DFT results

Formula; Space group; Case; Theory; Remark; Electron affinity χ [eV]
SnPb₃Te₂Se₂; -; isolated sheet; WC; doubtful; 3.4
ordered Ge₀.₅Si₀.₅O₂(100); Pmn2₁, #31; 8.3 Å thick layer; DFT-PBEsol; -; 5.7
Al₃P₂As(100); Imm2, #44; 7.8 Å thick layer; HSE06@PBE; -; 4.0
YSc2In2N5; I4mm; (110) surface, 4.7 Å film; revTPSS; -; 3.4